## MgTaZr2 in Pmmm
r²SCAN results
width of the hyperbolic frequency range: 0.00 eV
average interband contribution to Im(ε) in the 800–2500 nm range: 35

## BaNiP2Rh in I-4m2
r²SCAN results
width of the hyperbolic frequency range: 0.00 eV
average interband contribution to Im(ε) in the 800–2500 nm range: 19

## TmMgIn in P-62m
r²SCAN results
width of the hyperbolic frequency range: 0.00 eV
average interband contribution to Im(ε) in the 800–2500 nm range: 36

## HfNi2Pt in P4/mmm
r²SCAN results
width of the hyperbolic frequency range: 0.00 eV
average interband contribution to Im(ε) in the 800–2500 nm range: 15